Calculated properties

When a C atom (in a molecule with no bond to the surface; bonded to 2 H, C and S) of intact adsorbed BuSH on amorphous SiO2 with 4.1 OH per nm² (coverage 0.69 per nm²) is calculated with HSE06 ΔSCF on r²SCAN+rVV10 geometries (remark: not checked against measurements; one small patch, and a learned potential made the glass; the surface is metastable, as it has a lower form), the core-level C 1s binding-energy shift (relative to C bonded to 2 H, C and S in gaseous BuSH) is 0.03 eV.